DFT results

r²SCAN molecular dynamics predicts that the recoil ejection of O from the surface of bare TiO2(110) (rutile) (11.02 eV O recoil perpendicular to and away from the surface, site 1.11 Å below the outermost atom, 3 O–Ti surface bonds, cell area 1.15 nm², 0 K, one run) has a kinetic energy of the oxygen atom's motion normal to the surface at 59.42 fs into the trajectory of 0.86 eV.

r²SCAN molecular dynamics predicts that the recoil ejection of O from the surface of clean wurtzite ZnO(10-10) surface (8.016 eV O recoil perpendicular to and away from the surface, site 0.99 Å below the outermost atom, 4 O–Zn surface bonds, cell area 1.34 nm², 0 K, one run) has a kinetic energy of the oxygen atom's motion normal to the surface at 57.2 fs into the trajectory of 0.83 eV and a kinetic energy of the oxygen atom's motion normal to the surface at 74.89 fs into the trajectory of 0.53 eV.